DFT results

benitoite-type KCaP3O9
functional: r2SCAN meta-GGA
static dielectric constant: 5.0

alpha-Zr2O(PO4)2 (C2/m)
functional: r2SCAN meta-GGA
static dielectric constant: 9.7